Computed values

Calculations on a 2D sheet of W<sub>3</sub>S<sub>4</sub>Te<sub>2</sub> in Cm, no. 8 (1L) with r2SCAN yield a calculated smallest direct gap of 1.747 eV.
Calculations on PdTl<sub>2</sub>Br<sub>2</sub>Cl<sub>4</sub> (100) in I4/mmm, no. 139 (10.4 Å thick film) with SG4 yield a calculated smallest direct gap of 0.836 eV.